First-principles data

crystal; case; functional; remark; absolute difference in E_vac between the top and bottom surfaces [eV]
isolated slab with 6 metal-atom layers built from bulk ferroelectric Pca21 HfO₂ in the (100) orientation; polar axis [001], H₂O-covered surfaces (2 H₂O/25 Å² each); PBEsol on r2SCAN+rVV10 geometries; "not checked against measurements; sensitive to the arrangement of H"; 0.01
vacuum-separated ZrO₂ (001) slab containing 6 cation layers and constructed from the monoclinic structure (space group P21/c); H₂O coverage of 2 per 27 Å² on each side; PBEsol on r2SCAN+rVV10 geometries; "not checked against measurements; sensitive to the arrangement of H"; 0.01